First-principles data

cubic CO2 (space group Pa-3), P = 1.5 GPa by GW (G0W0 from PBE) → calculated bandgap energy 10.62 eV
C10H5Cl2NO2 (space group P-1), at 2 GPa by HSE06+D3 (remark: doubtful: two programs disagree under rVV10) → m_h* (harmonic average over directions) 4.777 m0
CoRuNi2 (space group Pm) by PBEsol (remark: doubtful) → total magnetic moment per atom 0.47 μB per atom
orthorhombic Na2PbI4 (space group Imma), Imma ordering, 46% unlike pairs by B1WC (remark: doubtful: it includes the strain energy of another functional's geometry) → ΔE relative to the Cmmm configuration 41.01 meV/atom
tetragonal ZrNi2Si3 (space group I4/mmm) by PBEsol → calculated bandgap energy 0.00 eV
orthorhombic CuAgC4N6 (space group Amm2), biaxial ε_∥ = +1%, (001) plane by r2SCAN → V/N 14.0 Å3/atom
Cd3S2Te (space group Cm), Imm2 order by PBEsol (remark: doubtful: it relaxed to a cell whose proportions differ from the given one's by over 8%) → V/N 27.7 Å3/atom
trigonal LaAlWO6 (space group P312) by r2SCAN (remark: doubtful) → m_h* (harmonic average over directions) 1.625 m0
orthorhombic NaP3O4Br2 (space group Amm2) by MACE-MPA-0 (machine-learned potential) → lowest Γ-point phonon frequency excluding acoustic modes (imaginary reported as negative) -391.4 cm⁻¹
orthorhombic AuCuPdSn (space group Ama2) by r2SCAN → V/N 16.4 Å3/atom
tetragonal Ti2SiBiTe2 (space group P-4m2) by BEEF-vdW → V/N 22.0 Å3/atom
monoclinic Sc3As2Se (space group C2/m), C2/m-type ordering by r2SCAN → E_f -1.74 eV/atom
rhombohedral MgLa2TiO6 (space group R-3), at the lattice parameters of MgLa2SnO6 by HSE06 → calculated bandgap energy 4.81 eV
triclinic C3H6N8 (space group P-1), P = 1 GPa by r²SCAN+D3(BJ)-ATM (remark: doubtful) → effective mass of electrons 4.32 m0
tetragonal CsHBr2 (space group I4/mcm) by PBEsol → calculated bandgap energy 4.56 eV
InSe, sheet, +0.8% uniaxial strain along a shortest lattice vector by vdW-DF-C09 → effective mass of electrons 0.18 m0
rhombohedral CdPb4S4Se (space group R3m), uniaxial strain ∥ [11-20]: +2.25% by r2SCAN → lattice parameter along the a axis 4.182 angstrom, c lattice constant 50.84 angstrom, density 7.323 g/cm^3, mean nearest-neighbor separation 2.891 angstrom, min. Pb–1NN distance 2.933 angstrom, largest Pb–ligand distance in the first coordination shell 3.085 angstrom
Ag2CdGeTe3Se (space group Cm) by r2SCAN → G_Hill 14.09 GPa, isotropic Young's modulus in the Voigt–Reuss–Hill (VRH) scheme 38.18 GPa, Hill-averaged Poisson ratio 0.355, longitudinal sound velocity v_l (polycrystalline) 3.280 km s⁻¹, transverse sound velocity v_t of the polycrystalline aggregate 1.554 km s⁻¹
MgSiO3 post-perovskite, biaxial ε_∥ = -3%, (001) plane by HSE06+BSE → R(589 nm) 8.481 %, refractive index at 589 nm 1.822, refractive index at 193 nm 2.060, 193 nm extinction coefficient 0.000; vs measured: unstrained MgSiO3 (clinoenstatite, P21/c): refractive index 1.66 (at 589 nm)
tetragonal Mg2Hg2ZnTe5 (space group I-4m2), biaxial ε_∥ = -1%, (001) plane by PBEsol → m_h* (harmonic average over directions) 0.162 m0, elastic strain energy 0.881 meV/atom, mean in-plane normal stress in the tension-positive convention -0.425 GPa
LiSb3O8 (space group C2/m) by LDA (remark: doubtful) → m_h* (harmonic average over directions) 1.669 m0
Cs2FeF6 (space group P-3m1), spins alternating (10-10) planes by r2SCAN → total magnetic moment per atom 0.02 μB per atom
VWS2Se2 (space group P-3m1) by r²SCAN+D3(BJ) → compression modulus 54 GPa
tetragonal Fe8Ag (space group I4/mmm) by PBEsol → E_f 0.18 eV/atom